TiZrSb2O in C2/m, #12 by PBEsol → softest optical mode frequency at q = 0 (negative if unstable) 33.73 cm^-1
Zr2TiAg in P4/mmm, on the lattice of Zr2TiCu by HSE06 → softest optical mode frequency at q = 0 (negative if unstable) 118.9 cm^-1